First-principles data

* SiH$_{2}$I$_{2}$ on p(2×2)-O/Ru(0001), 0.25 ML O in hcp hollows, non-dissociative adsorption, θ = 0.99 nm⁻²: rev-vdW-DF2 (remark: at best metastable, as a reacted form is lower in r2SCAN+rVV10) shortest I-Ru bond length between adsorbate and surface 2.69 angstrom